{"compound": "Co2AlSi2", "space_group": "P-3m1", "system": "Ru substituting for Al, 1 in 6", "method": "DFT-r2SCAN", "unit cell dimension a [Å]": 3.911, "cell parameter along the c axis [Å]": 4.593, "mean dopant-site bond length (CN = 6) [Å]": 2.405, "atomic volume change ΔΩ/Ω_0 [%]": 1.129}
{"compound": "Ti₃In", "space_group": "Pm3̄m, No. 221", "system": "(111) face, 7.1 Å slab", "method": "DFT-PBEsol", "work function φ [eV]": 4.33}
{"compound": "Ti₆Ru₄CuRh", "space_group": "I4/mmm, No. 139", "method": "DFT-r2SCAN", "density of states within about 0.4 eV of the Fermi energy [states/eV per atom]": 0.531, "Ti₃Ru₂Cu–Ti₃Ru₂Rh mixing energy (P4/mmm endmembers as reference) [meV/atom]": -7.024}
{"compound": "Mg₂Cd₃S₄Te", "space_group": "I4̄m2, No. 119", "system": "Ag_{Cd} defect (next to 4 S), 1 in every 15 substituted", "method": "DD-r²SCANH", "maximum local spin moment [Bohr magnetons]": 0.149}
{"compound": "Co₆GaAl₅", "space_group": "Cmmm, No. 65", "system": "(010) face, 12.0 Å slab", "method": "DFT-HSE06", "remark": "doubtful: it includes the strain energy of another functional's geometry", "E_surf [J/m²]": 2.50}
{"compound": "Au₃Cu₁₃", "space_group": "Amm2, No. 38", "system": "Pd_{Au} defect (next to 2 Au and 10 Cu), 1 in every 6 substituted", "method": "SOGGA", "density of states within about 0.4 eV of the Fermi energy [states/eV per atom]": 0.299}
{"compound": "SrSb2O6", "space_group": "C2/m", "method": "DFT-HSE06", "remark": "doubtful: it includes the strain energy of another functional's geometry", "formation energy per atom [eV/atom]": -1.84}
{"compound": "RbMgRhCl₆", "space_group": "P312, No. 149", "method": "r²SCAN+D3(BJ)-ATM+SOC", "remark": "doubtful: it includes the strain energy of another functional's geometry", "formation energy per atom [eV/atom]": -1.66}
{"compound": "KRbSn₂O₃", "space_group": "R3̄m, No. 166", "method": "SCAN", "electron effective mass m* [m0]": 0.31}
{"compound": "ordered Ba₀.₅Ca₀.₅O", "space_group": "Pnma, No. 62", "system": "(010) face, 3.7 Å slab", "method": "rigid-ion Morse (force field)", "E_surf [J/m²]": 0.92}
{"compound": "hafnium(IV) oxide (HfO₂)", "space_group": "Pmn2₁, No. 31", "system": "(100) face, 8.5 Å slab", "method": "DFT-r2SCAN", "E_surf [J/m²]": 2.02}
{"compound": "cubic chromium(III) nitride", "system": "(001) face, 4.1 Å slab", "method": "PBEsol+SOC", "remark": "not the ground state", "maximum magnitude of the site-projected orbital moment [Bohr magnetons]": 0.023}
{"compound": "ordered In₀.₅Al₀.₅Se", "space_group": "Cc, No. 9", "system": "(010) face, 8.7 Å slab", "method": "DFT-HSE06", "remark": "doubtful: it includes the strain energy of another functional's geometry", "E_surf [J/m²]": 0.07}
{"compound": "MnPd₈", "space_group": "I4/mmm, No. 139", "method": "DFT-PBEsol", "density of states within about 0.2 eV of the Fermi energy [states/eV per atom]": 1.390, "spin polarization ratio near the Fermi energy [%]": 13.75, "G_H [GPa]": 63.79, "Young's modulus (Voigt–Reuss–Hill average) [GPa]": 172.3, "stiffness matrix element C11 [GPa]": 300.3, "stiffness matrix element C12 [GPa]": 107.8}
{"compound": "Sr₃TaAl₂O₉", "space_group": "P3̄m1, No. 164", "system": "Hf_{Sr} defect (site 2 of 2), 1 in every 9 substituted", "method": "TM", "remark": "doubtful: it includes the strain energy of another functional's geometry", "substitutional energy [eV]": -2.55}
{"compound": "Y₈CuTe₄Se₃", "space_group": "R3̄m, No. 166", "method": "DFT-r2SCAN", "density of states within about 0.4 eV of the Fermi energy [states/eV per atom]": 0.441}
{"compound": "LaAuAl", "space_group": "Imm2, No. 44", "system": "(100) face, 6.9 Å slab", "method": "HSE12s", "density of states within about 0.2 eV of the Fermi energy [states/eV per atom]": 0.649}
{"compound": "Rb₄Sn₂Te₉I", "space_group": "Cm, No. 8", "system": "intermediate defect pair", "method": "DFT-PBEsol", "remark": "doubtful", "pair binding energy (negative = bound) [eV]": 0.122}
{"compound": "CaLaAgTe₃", "space_group": "P2₁/m, No. 11", "system": "(010) face, 6.5 Å slab", "method": "vdW-DF-cx", "ionization potential [eV]": 4.46}
{"compound": "Sb₃AsS₆", "system": "As_{Sb} (q = 0) defect (3-fold site) in a sheet, supercell size: 40 atoms, reference: pure elements", "method": "DFT-PBEsol", "E_form [eV]": 0.29}
{"compound": "Sc₄BiAsSe₂", "space_group": "P2/m, No. 10", "system": "V_{Sc} (q = 0) defect (next to 1 As, 2 Bi and 3 Se), supercell size: 32 atoms, reference: pure elements", "method": "DFT (LDA)", "remark": "doubtful: it includes the strain energy of another functional's geometry", "E_form [eV]": 2.02}
{"compound": "Y3BiTe2", "space_group": "C2/m", "system": "(100) surface, 12.3 Å film", "method": "DFT-r2SCAN", "density of states within about 0.2 eV of the Fermi energy [states/eV per atom]": 0.514}
{"compound": "Ca₂PbBr₆", "space_group": "P3̄1m, No. 162", "method": "DFT-HSE06", "unit cell dimension a [Å]": 7.397, "cell parameter along the c axis [Å]": 6.585, "crystal density [g/cm^3]": 4.081, "⟨d_NN⟩ [Å]": 2.923, "shortest nearest-neighbor distance [Å]": 2.905}
{"compound": "TaIrCu₃Ni", "space_group": "R3m, No. 160", "method": "DFT-HSE06", "bulk modulus [GPa]": 230}
{"compound": "RbAuS2", "space_group": "P4/mbm", "system": "(100) surface, 15.3 Å film", "method": "DFT-PBEsol", "E_surf [J/m²]": 0.19}
{"compound": "Cd₂Zn₂SSe₃", "space_group": "Amm2, No. 38", "system": "Al_{Cd} defect, 1 in every 8 substituted", "method": "DFT-r2SCAN", "unit cell dimension a [Å]": 4.105, "lattice constant b [Å]": 8.231, "cell parameter along the c axis [Å]": 11.72, "mean dopant-site bond length (CN = 4) [Å]": 2.401, "atomic volume change ΔΩ/Ω_0 [%]": -0.125}
{"compound": "Ga₄Al₃P₃As₄", "space_group": "Cm, No. 8", "method": "DFT-HSE06", "unit cell dimension a [Å]": 28.23, "lattice constant b [Å]": 3.959, "cell parameter along the c axis [Å]": 5.581}
{"compound": "Ba₂InPbP", "system": "(010)-oriented slab, roughly 10 angstroms thick, using the ordered phase's crystallographic axes, outermost indium atoms replaced by gallium", "method": "HSEsol", "ionization potential [eV]": 3.31}
{"compound": "BaSeAs₂O₈", "space_group": "C2/m, No. 12", "method": "DFT-PBEsol", "θ_D from the mean sound velocity [K]": 346.3}
{"compound": "Co₂Ga₂Sn", "space_group": "P3̄m1, No. 164", "system": "Ga_{Co} (q = 0) defect, 30-atom supercell", "method": "DFT-PBEsol", "density of states within about 0.4 eV of the Fermi energy [states/eV per atom]": 0.533}
{"compound": "V2CoAl", "space_group": "I4/mmm", "system": "neutral V-on-Al antisite, 32-atom cell", "method": "DFT-PBEsol", "density of states within about 0.4 eV of the Fermi energy [states/eV per atom]": 0.948, "spin polarization ratio near the Fermi energy [%]": 0.51, "maximum local spin moment [Bohr magnetons]": 0.373}
{"compound": "AgHg₂InSe₄", "space_group": "Ama2, No. 40", "method": "MS0", "remark": "doubtful: it includes the strain energy of another functional's geometry", "formation energy per atom [eV/atom]": -0.31}